{"formula": "Zr4FeGa", "sg": "P4/mcc", "xc": "HISS", "density of states within about 0.4 eV of the Fermi level [states/eV per atom]": 0.745}
{"formula": "IrGa2O6", "case": "thin film exposing the (010) face, thickness t ≈ 10 Å (ordered-cell indices), Se substitution at the outermost O sites", "xc": "HSE06 hybrid DFT", "remark": "doubtful", "work function [eV]": 5.97}
{"formula": "Hf2Te3Se5", "sg": "Pm", "xc": "PET-OMAD-S (machine-learned potential)", "shear modulus (Hill average) [GPa]": 29.74, "Young's modulus (Hill average) [GPa]": 69.06, "highest zone-centre vibration of the computed cell [cm⁻¹]": 205.1, "energy of mixing from HfTe4 and HfSe4 in the P4/mcc structure [meV/atom]": -4.915, "Poisson's ratio (Hill average)": 0.161, "longitudinal speed of sound in a polycrystal [km/s]": 3.203}
{"formula": "La2IrPd", "sg": "Fm-3m", "case": "(110) slab, 10.1-Å-thick slab", "xc": "HSE06 hybrid DFT", "work function [eV]": 2.64}